Calculated properties

| Crystal | Space group | Method | Remark | Formation energy [eV/atom] |
|---|---|---|---|---|
| lanthanum gold silicide La<sub>2</sub>AuSi | Pmmm | PBEsol | - | -0.66 |
| Lu<sub>3</sub>HfPd<sub>4</sub> intermetallic | Cm | PBEsol | - | -0.84 |
| Fe7Ga | Fm-3m | HSE06 | - | -0.04 |
| rubidium magnesium thorium selenide Rb<sub>2</sub>MgThSe<sub>4</sub> | P2/m | r2SCAN+D3(BJ)+SOC | - | -1.72 |
| indium gallium phosphide In<sub>2</sub>GaP<sub>3</sub> | P3m1 | LDA | - | -0.25 |
| Cu<sub>2</sub>ZnIn<sub>2</sub>Se<sub>4</sub>S | Cm | PBEsol+D3(BJ) | doubtful: it includes the strain energy of another functional's geometry | -0.42 |
| F4InSc | No. 15 | PET-MAD-S 1.6 (machine-learned potential) | - | -3.47 |
| ZnZr<sub>6</sub>Sn intermetallic | P-6m2 | PBEsol | - | -0.28 |
| BeCdSn<sub>2</sub>Bi<sub>4</sub> intermetallic | I-4 | PBEsol | - | 0.17 |
| platinum phosphide Pt<sub>3</sub>P<sub>2</sub> | P-4m2 | BEEF-vdW | - | -0.22 |
| HfNb2VN4 | P3m1 | PET-OMat-S (machine-learned potential) | - | -1.19 |
| TiVMo2N2 | Imm2 | vdW-DF | - | -0.85 |
| CaZrPt<sub>2</sub>Al intermetallic | I-4m2 | r2SCAN | - | -1.02 |
| IrCuAl<sub>2</sub> intermetallic | Cmme | PET-OMat-S (machine-learned potential) | - | -0.66 |
| Sr<sub>2</sub>Ag<sub>6</sub>AlGa<sub>3</sub> intermetallic | P-6m2 | HSE06 | - | -0.23 |
| tantalum niobium molybdenum carbide TaNbMo<sub>2</sub>C<sub>2</sub> | P3m1 | MACE-MPA-0 (machine-learned potential) | - | -0.35 |
| Zr<sub>3</sub>Au<sub>2</sub>In intermetallic | P4/mmm | PET-OMat-S (machine-learned potential) | - | -0.47 |
| ordered Ba<sub>0.5</sub>Ca<sub>0.5</sub> | R-3m | PBEsol | - | 0.04 |
| rubidium zinc bismuth fluoride RbZnBiF<sub>6</sub> | P312 | r2SCAN | - | -2.64 |
| YAu<sub>5</sub> intermetallic | P4/mmm | HSE06 | - | -0.40 |
| CoPdCu intermetallic | Imm2 | PBEsol | - | 0.09 |
| titanium niobium germanide TiNbGe | Ima2 | optB86b-vdW | - | -0.50 |
| indium tin iodide InSnI<sub>3</sub> | C2/m | r2SCAN | - | -0.66 |
| MgAuZn | Imma | PET-OMat-S (machine-learned potential) | - | -0.37 |